* SrTiO3 (R3m): PBE0 calculated bandgap 4.11 eV [measured: SrTiO3 (perovskite): band gap = 3.2 eV (indirect, approximate)]
* hexagonal SbB$_{7}$N$_{8}$ (P-6m2, #187): r2SCAN+D3(BJ) calculated bandgap 0.00 eV
* monoclinic ordered PbSe$_{0.875}$Te$_{0.125}$ (C2/m, #12), biaxially strained by +2% in the (100) plane, cell otherwise fixed: r2SCAN calculated bandgap 0.67 eV
* rhombohedral ordered In$_{0.5}$Al$_{0.5}$P$_{0.5}$Sb$_{0.5}$ (R3m, #160), at the lattice parameters of InAlAsSb: PBEsol calculated bandgap 0.00 eV